Calculated properties

Crystal	Theory	Remark	log10(k∞,max/s⁻¹) at 200 °C	log10(k∞,max/s⁻¹) at 300 °C	log10(k∞,max/s⁻¹) at 400 °C
gas-phase reaction AlH2(iPr) → AlH2 + iPr	a collision-limit estimate on ωB97M(2)//PBE0-D3(BJ)	not checked against measurements	-15.0	-9.2	-5.1
gas-phase reaction [Ti(OH)4]2 → 2 Ti(OH)4	a collision-limit estimate on CCSD(T)//PBE0-D3(BJ)	not checked against measurements	7.9	10.0	11.4
the gas-phase reaction ReCp(CO)2(SMe2) → ReCp(CO)2 + Me2S	a collision-limit estimate on CCSD(T)//PBE0-D3(BJ)	not checked against measurements	-3.9	0.1	2.9
gas-phase reaction BF3(PMe3) → BF3 + PMe3	a collision-limit estimate on PBE0-D3(BJ)	not checked against measurements	9.7	11.1	12.1